crystal	symmetry	case	theory	remark	result	experiment
trirutile ZnSb2O6	-	neutral oxygen-site vacancy (site 2 of 2), 36-atom cell, from the pure elements	DFT (PBEsol)	-	formation energy 3.45 eV	-
ZrNiSn half-Heusler	-	(110) surface plane, 10.7 Å film	DFT (PBEsol)	-	γ_surf 2.09 J m-2	-
CdCl2-type NiCl2	R-3m	2D sheet, 1 layer	PBE+D2	-	IP 6.47 eV	-
ordered HgS0.5Te0.5	R3m	(11-20) surface plane, 4.4 Å film	AM05	-	IP 5.20 eV	-
InAuS3	Cc	-	PET-MAD-S 1.6 (machine-learned potential)	-	compression modulus 24 GPa	-
Au4Ag	R-3m	(10-11) surface plane, 7.6 Å film	DFT (PBE)	-	average DOS within approximately ±0.2 eV of the Fermi level 0.299 states/eV per atom	-
ordered KI0.25Cl0.75	Pm-3m	-	DFT (PBEsol)	-	electron band mass 0.41 m_0	-
ordered GaP0.25As0.75	Pmm2	neutral antisite arsenic on the phosphorus sublattice, 32-atom cell, from the pure elements	DFT (PBE)	doubtful: it includes the strain energy of another functional's geometry	formation energy 0.33 eV	-
ZrPtS2Te2	Pm	sheet, 1 layer	rev-vdW-DF2	-	E_f -0.69 eV per atom	-
Mg5Zn2O7	P-1	neutral antisite zinc on the magnesium sublattice (site 3 of 3), 28-atom cell	DFT (PBE)	-	computed largest energy gap near the Fermi level 2.563 eV; computed E_LUMO − E_HOMO 2.563 eV	-
ordered TlCl0.5I0.5	Amm2	2D sheet, 2 layers	rev-vdW-DF2	doubtful	electron affinity χ 3.35 eV	-
ThCr2Si2-type BaZn2P2	-	(100) surface plane, 4.0 Å film	DFT (r2SCAN)	-	nearest-neighbor distance averaged over all atoms 2.473 Å; separation of the film's two opposite outermost atomic planes 3.812 Å; shortest interatomic distance d_min 2.312 Å	-
CaLi2	-	(10-10) film, about 11 Å thick, with Y for the outermost Ca	DFT (PBE)	-	computed VBM–CBM gap 0.00 eV	-
GaBN2	R3m	(11-20) surface plane, 4.3 Å film	HSE06@PBE	-	computed minimum direct band gap 2.071 eV	-
hcp Al	P6_3/mmc	(11-20) surface plane, 15.8 Å film	PET-OMAD-S (machine-learned potential)	-	γ_surf 1.09 J m-2	Al (phase not stated): mean surface energy = 1.08 J/m² (at melting point)
TiReSi	P31m	silver-on-rhenium substitution, 1 in 9	DFT (PBEsol)	-	substitution energy E_sub 1.77 eV	-
ordered W0.5Mo0.5Te2	Cm	2D sheet, 2 layers	DFT-LDA	-	computed VBM–CBM gap 0.92 eV	-
ordered MgI0.75Br1.25	Cm	-	PET-OMAD-S+D3(BJ) (machine-learned potential)	-	mean atomic volume 27.4 Å^3/atom	-
NbMoS2Se2	P3m1	-	r2SCAN+D3(BJ)	-	cell length a 3.315 Å; cell parameter along the c axis 12.53 Å	-
ordered Si0.75Ge0.25O2	C2	-	revPBE	-	hole effective mass (harmonic mean over directions) 2.362 m_0	-
AlGa5As6	Cm	(010) surface plane, 18.3 Å film	HSE06@PBE	-	computed minimum direct band gap 1.424 eV	-
Hf2MoWO10	Cm	-	PW91	doubtful: the average over energy may be far from the value at the Fermi level itself, and can even change the other way	average DOS within approximately ±0.4 eV of the Fermi level 0.030 states/eV per atom	-
ordered GaTe0.5Se0.5	P3m1	bismuth-on-tellurium substitution (site 2 of 2), 1 in 8	PBE+D3(BJ)	doubtful	net μ_spin per cell 0.444 μB; largest local spin magnetic moment μ_spin 0.081 μB	-
B1 CdSe	-	(001) surface plane, 8.5 Å film	AM05	doubtful: it includes the strain energy of another functional's geometry	γ_surf 0.34 J m-2	-